First-principles data

Compound; Space group; System; Functional; Remark; Result
wurtzite GaN; P6_3mc; (Cd(Ga)–As(N)) defect complex, charge 0, spin 1/2, about Cs symmetry, nucleus: N with 4 Ga at 1.94 to 1.96 Å, 3.2 Å from the atom with the most spin, mean of 2 alike; r²SCAN on HSE06 geometries; -; "¹⁴N quadrupole coupling constant e²qQ/h 0.47 MHz; net spin within the atom's Voronoi cell 0.050 electrons"
Si2N2O; Cmc2_1; Ni(Si), charge -2, spin 1, about C1 symmetry, nucleus: N with 2 Si at 1.64 to 1.65 Å and 1 Ni at 1.93 Å, 1.93 Å from the atom with the most spin; PBEsol on HSE06 geometries; the sign means little, as η is near 1; ¹⁴N quadrupole coupling constant e²qQ/h 0.80 MHz
c-BN; -; (V(N)–Be(B)) defect complex, charge -1, spin 1/2, about Cs symmetry, nucleus: N with 4 B at 1.54 to 1.57 Å, 4.08 Å from the atom with the most spin, mean of 2 alike; r²SCAN on HSE06 geometries; -; "¹⁴N quadrupole coupling constant e²qQ/h 0.24 MHz; net spin within the atom's Voronoi cell 0.021 electrons"
2H-AlN; -; Sr(Al), charge 0, spin 1/2, about Cs symmetry, nucleus: N with 3 Al at 1.90 to 1.93 Å and 1 Sr at 2.28 Å, with the most spin; r²SCAN on HSE06 geometries; -; "¹⁴N quadrupole coupling constant e²qQ/h 4.30 MHz; net spin within the atom's Voronoi cell 0.687 electrons"
β-Ga2O3; C2/m; (N(O)–Li(Ga)) defect complex, charge 0, spin 1/2, on the O site with 3 Ga at a mean 1.91 Å and the Ga site with 6 O at a mean 2.00 Å, about C1 symmetry, nucleus: N with 1 O at 1.36 Å and 2 Ga at 1.94 to 2.11 Å, part of the defect and with the most spin; r²SCAN on HSE06 geometries; -; "¹⁴N quadrupole coupling constant e²qQ/h -5.17 MHz; net spin within the atom's Voronoi cell 0.713 electrons"
ordered Hf0.5Zr0.5O2; Pc; (N(O)–N(O)) defect complex, polar orthorhombic phase, Hf and Zr in alternate (001) planes, charge -1, spin 1/2, on the O site with 2 Hf and 1 Zr at a mean 2.11 Å and the O site with 2 Hf and 2 Zr at a mean 2.19 Å, about C1 symmetry, nucleus: N with 2 Hf at 2.10 to 2.17 Å and 1 Zr at 2.21 Å, part of the defect and with the most spin; r²SCAN on HSE06 geometries; this charge is never the stable one; "¹⁴N quadrupole coupling constant e²qQ/h 5.72 MHz; net spin within the atom's Voronoi cell 0.793 electrons"
HfSiO4; I41/amd; F on O's site next to N on O's site, charge +1, spin 1/2, about Cs symmetry, nucleus: N with 1 Si at 1.74 Å and 2 Hf at 2.19 to 2.28 Å, part of the defect and with the most spin; r²SCAN on HSE06 geometries; -; "¹⁴N quadrupole coupling constant e²qQ/h 5.60 MHz; net spin within the atom's Voronoi cell 0.852 electrons"
baddeleyite-type HfO2; -; (N(i)–Sn(Hf)) defect complex, charge +2, spin 1/2, about C1 symmetry, nucleus: N with 2 O at 1.34 to 1.37 Å and 4 Hf at 2.38 to 2.94 Å, part of the defect and with the most spin; r²SCAN on HSE06 geometries; -; "¹⁴N quadrupole coupling constant e²qQ/h 5.18 MHz; net spin within the atom's Voronoi cell 0.652 electrons"
bixbyite In2O3; Ia-3; (Zn(In)–N(O)) defect complex, charge -1, spin 1/2, on the In site with 6 O at a mean 2.19 Å, about C1 symmetry, nucleus: N with 3 In at 2.11 to 2.16 Å, part of the defect and with the most spin; r²SCAN on HSE06 geometries; -; "¹⁴N quadrupole coupling constant e²qQ/h 4.70 MHz; net spin within the atom's Voronoi cell 0.871 electrons"
β-Si3N4; -; Pd(Si), charge 0, spin 1, about C1 symmetry, nucleus: N with 2 Si at 1.68 to 1.69 Å and 1 Pd at 2.05 Å, 2.05 Å from the atom with the most spin; r²SCAN on HSE06 geometries; the ground state is unsure; "¹⁴N quadrupole coupling constant e²qQ/h -2.33 MHz; net spin within the atom's Voronoi cell 0.298 electrons"
cubic Y2O3; Ia-3; (N(O)–N(O)) defect complex, charge -1, spin 1/2, about C2 symmetry, nucleus: N with 4 Y at 2.25 to 2.35 Å, part of the defect and with the most spin, mean of 2 alike; r²SCAN on HSE06 geometries; this charge is never the stable one; "¹⁴N quadrupole coupling constant e²qQ/h 3.53 MHz; net spin within the atom's Voronoi cell 0.462 electrons"